Compound & Symmetry & System & Theory & Remark & Result \\
\hline
GaN (gallium nitride) & P63mc & Se substituting for N at an a-type threading edge dislocation (TED), Burgers vector 1/3⟨11-20⟩, line along [0001], glide plane (1-100), core structure: 8 ring, one defect per 10.4 Å of line & r2SCAN & - & nearest-neighbor distance of Se at the dislocation core, charge state +1 2.39 Å; Löwdin charge on Se at the dislocation core in charge state +1 0.04 e; distance of the lowest-energy site from the dislocation core centre, charge state +1 2.2 Å; excess Voronoi volume of its most stable site in the clean dislocation core, for charge state +1 10.5 % \\
Si (silicon) & Fd-3m & Se replacing Si at the 90° Lomer dislocation, Burgers vector 1/2⟨110⟩, line along ⟨110⟩, glide plane (001), core structure: 5/7 ring, one defect per 15.4 Å of line & r2SCAN & the crystal between the cell's cores is strongly sheared & nearest-neighbor distance of Se in bulk, q = +1 2.54 Å; Lowdin charge of Se, bulk defect in charge state +1 0.04 e; local magnetic moment of Se in the bulk host, charge state +1 (Hirshfeld partitioning) 0.05 Bohr magnetons \\